Calculated properties

At the vdW-DF-cx level, HfSc2CdO6 (space group P-6m2, #187) shows an average DOS within approximately ±0.2 eV of the Fermi level of 0.104 states/eV per atom. At the PBEsol level, Mn2Fe2PtNi3 (space group I4mm) shows an average DOS within approximately ±0.2 eV of the Fermi level of 1.133 states/eV per atom, a spin polarization near EF of 29.67 %, a polycrystalline shear modulus in the Voigt-Reuss-Hill approximation of 112.8 GPa, a Hill-averaged Young's modulus of 286.2 GPa, an elastic stiffness c11 of 276.2 GPa and an elastic stiffness c12 of 156.9 GPa. According to HSE06, SrAg2Pb2 (space group P4/nmm) (on the lattice of SrAg2Sn2) (remark: doubtful) has an average DOS within approximately ±0.2 eV of the Fermi level of 0.451 states/eV per atom. According to PBEsol, A15 V3Sn (space group Pm-3n) has an average DOS within approximately ±0.2 eV of the Fermi level of 1.613 states/eV per atom. According to LDA, NaCl-type indium arsenide (at 4 GPa) has an average DOS within approximately ±0.2 eV of the Fermi level of 0.507 states/eV per atom and an average electron speed at the Fermi level of 9.175 10⁵ m/s. At the EV93 level, Zn6Fe (space group Fm-3m, #225) (+1% biaxial strain in the (111) plane) shows an average DOS within approximately ±0.2 eV of the Fermi level of 0.252 states/eV per atom and a spin polarization near EF of 44.05 %. At the vdW-DF3-opt2 level, Tl2SrAs2 (space group R-3m, #166) shows an average DOS within approximately ±0.2 eV of the Fermi level of 0.093 states/eV per atom. At the PBEsol+SOC level, ScPtNiCu (space group Pmmm) shows an average DOS within approximately ±0.2 eV of the Fermi level of 0.226 states/eV per atom. At the HSE06 level, V2Ti2C3 (space group R3m, #160) (+2% biaxial strain in the (0001) plane) shows an average DOS within approximately ±0.2 eV of the Fermi level of 0.154 states/eV per atom. According to PBEsol+SOC, AmCl3 (space group P63/m) (remark: doubtful) has an average DOS within approximately ±0.2 eV of the Fermi level of 1.647 states/eV per atom. According to LDA, Au3BiS4 (space group C2/m) has an average DOS within approximately ±0.2 eV of the Fermi level of 0.206 states/eV per atom. According to optB88-vdW, rubidium tetrafluoroaurate (RbAuF4) (space group P4/mmm, #123) (on the lattice of CsAuF4) has an average DOS within approximately ±0.2 eV of the Fermi level of 0.162 states/eV per atom.